Calculated properties

Calculations on HCOO on Ir(111) in the presence of preadsorbed Cp (1.9 × 10¹⁴ cm⁻²) (1.61 nm² cell) with r2SCAN+rVV10//rev-vdW-DF2 (remark: the same calculation in rev-vdW-DF2 missed its lab check on clean surfaces; the layer has a lower arrangement that the search missed) yield a formation energy w.r.t. H2O(g) + CH4(g) + H2(g) of 1.15 eV.